{"formula": "Nb2O5", "sg": "Pbam", "case": "+1.5% biaxial strain in the (010) plane", "xc": "LDA", "remark": "doubtful", "hole effective mass mh* harmonically averaged over directions [m_0]": 5.521}
{"formula": "ordered W0.5Mo0.5Te2", "sg": "P-6m2", "xc": "LDA (VWN)", "remark": "doubtful", "hole effective mass mh* harmonically averaged over directions [m_0]": 0.545}
{"formula": "Mg2GeSiN4", "sg": "Pc", "case": "+3.6% uniaxial strain along [100], other dimensions held", "xc": "GGA-PBE", "hole effective mass mh* harmonically averaged over directions [m_0]": 1.775}
{"formula": "Cd3SeTe2", "sg": "Imm2", "case": "+1.5% biaxial strain in the (010) plane, other dimensions held", "xc": "WC", "hole effective mass mh* harmonically averaged over directions [m_0]": 0.136, "E(ε) − E(0) [meV atom⁻¹]": 4.678, "average in-plane stress (tensile positive) [GPa]": 1.459}